Calculated properties

At the Boltzmann equation in r2SCAN level, Be2SnP2Se in I-4m2 (temperature: 300, grain: 20) shows an average lattice thermal conductivity at 300 K from the Boltzmann transport equation with r2SCAN of 35.68 W/m·K, a smallest principal value of the lattice thermal conductivity tensor at 300 K from the Boltzmann transport equation with r²SCAN of 17.76 W/m·K, a highest-to-lowest directional ratio of lattice thermal conductivity κ_l at 300 K obtained by solving the BTE with r2SCAN force constants of 2.51, a mean phonon Γ/ω at 300 K (r2SCAN BTE) of 0.42 %, a ratio of coherence conductivity κ_c to total lattice thermal conductivity κ_L at 300 K (BTE with the r2SCAN functional) of 0.32 % and a direction-averaged κ_L (r2SCAN, 300 K, 20 nm grains) of 6.71 W/m·K.
According to Boltzmann equation in r2SCAN, sulvanite-type Cu3VTe4 in P-43m (temperature: 300) has an average lattice thermal conductivity at 300 K from the Boltzmann transport equation with r2SCAN of 6.43 W/m·K, a smallest principal value of the lattice thermal conductivity tensor at 300 K from the Boltzmann transport equation with r²SCAN of 6.43 W/m·K, a highest-to-lowest directional ratio of lattice thermal conductivity κ_l at 300 K obtained by solving the BTE with r2SCAN force constants of 1.00, a mean phonon Γ/ω at 300 K (r2SCAN BTE) of 0.80 % and a ratio of coherence conductivity κ_c to total lattice thermal conductivity κ_L at 300 K (BTE with the r2SCAN functional) of 0.79 %.
According to Boltzmann equation in r2SCAN, Li4Cu2TaVS8 in P-4m2 (temperature: 300) has an average lattice thermal conductivity at 300 K from the Boltzmann transport equation with r2SCAN of 4.19 W/m·K, a smallest principal value of the lattice thermal conductivity tensor at 300 K calculated with the r²SCAN functional of 2.45 W/m·K, a lattice thermal conductivity anisotropy κ_max/κ_min at 300 K (r2SCAN) of 3.1, a mean phonon Γ/ω (r2SCAN, 300 K) of 4.3 % and a ratio of coherence conductivity κ_c to total lattice thermal conductivity κ_L at 300 K (BTE with the r2SCAN functional) of 3.31 %.
According to Boltzmann equation in r2SCAN, InSiAsO6 in P2/m, no. 10 (temperature: 300) has an average lattice thermal conductivity at 300 K from the Boltzmann transport equation with r2SCAN of 19.55 W/m·K, a smallest principal value of the lattice thermal conductivity tensor at 300 K calculated with the r²SCAN functional of 17.5 W/m·K, a highest-to-lowest directional ratio of lattice thermal conductivity κ_l at 300 K obtained by solving the BTE with r2SCAN force constants of 1.24, a mean phonon Γ/ω at 300 K (r2SCAN BTE) of 0.76 % and a ratio of coherence conductivity κ_c to total lattice thermal conductivity κ_L at 300 K (BTE with the r2SCAN functional) of 1.96 %.
At the Boltzmann equation in r2SCAN+rVV10 level, Sr2BiI in Fd-3m (temperature: 300) shows an average lattice thermal conductivity at 300 K from the Boltzmann transport equation with r2SCAN of 0.91 W/m·K, a smallest principal value of the lattice thermal conductivity tensor at 300 K from the Boltzmann transport equation with r²SCAN of 0.91 W/m·K, a highest-to-lowest directional ratio of lattice thermal conductivity κ_l at 300 K obtained by solving the BTE with r2SCAN force constants of 1.00, a mean phonon Γ/ω at 300 K (r2SCAN BTE) of 3.51 % and a ratio of coherence conductivity κ_c to total lattice thermal conductivity κ_L at 300 K (BTE with the r2SCAN functional) of 11.30 %.
According to Boltzmann equation in r2SCAN+rVV10, Se3S in P3_121, no. 152 (temperature: 300) has an average lattice thermal conductivity at 300 K from the Boltzmann transport equation with r2SCAN of 1.49 W/m·K, a smallest principal value of the lattice thermal conductivity tensor at 300 K from the Boltzmann transport equation with r²SCAN of 0.70 W/m·K, a highest-to-lowest directional ratio of lattice thermal conductivity κ_l at 300 K obtained by solving the BTE with r2SCAN force constants of 4.38, a mean phonon Γ/ω at 300 K (r2SCAN BTE) of 3.10 % and a ratio of coherence conductivity κ_c to total lattice thermal conductivity κ_L at 300 K (BTE with the r2SCAN functional) of 14.00 %.
At the Boltzmann equation in r2SCAN level, BaZn2As2O8 in R-3, no. 148 (temperature: 300) shows an average lattice thermal conductivity at 300 K from the Boltzmann transport equation with r2SCAN of 2.18 W/m·K, a smallest principal value of the lattice thermal conductivity tensor at 300 K calculated with the r²SCAN functional of 1.35 W/m·K, a lattice thermal conductivity anisotropy κ_max/κ_min at 300 K (r2SCAN) of 1.9, a mean phonon Γ/ω (r2SCAN, 300 K) of 3.5 % and a ratio of coherence conductivity κ_c to total lattice thermal conductivity κ_L at 300 K (BTE with the r2SCAN functional) of 16.16 %.
According to Boltzmann equation in r2SCAN, CdBaPF in P4/nmm, no. 129 (temperature: 300) has an average lattice thermal conductivity at 300 K from the Boltzmann transport equation with r2SCAN of 4.29 W/m·K, a smallest principal value of the lattice thermal conductivity tensor at 300 K calculated with the r²SCAN functional of 2.86 W/m·K, a lattice thermal conductivity anisotropy κ_max/κ_min at 300 K (r2SCAN) of 1.7, a mean phonon Γ/ω (r2SCAN, 300 K) of 2.1 % and a ratio of coherence conductivity κ_c to total lattice thermal conductivity κ_L at 300 K (BTE with the r2SCAN functional) of 3.19 %.